First-principles data

compound	symmetry	system	functional	remark	result
Hg₆SSe₅	P3m1	-	LDA	-	formation enthalpy -0.3 eV/atom
PHF2	P212121	-	r2SCAN+D3(BJ)	doubtful	electron band mass 0.77 m_e
AlCs₃O₃	P2₁/c	+3% shear deformation between [100] and [010]	PBEsol	-	electron band mass 0.41 m_e
AuCsO	Cmcm	-	PBEsol	-	formation enthalpy -0.8 eV/atom